{"formula": "monoclinic Sc4Fe3CoRh4", "sg": "P2/m, no. 10", "xc": "PBE", "average nearest-neighbor distance around Fe (CN = 6) [Å]": 2.492, "average nearest-neighbor distance around Co (CN = 6) [Å]": 2.510}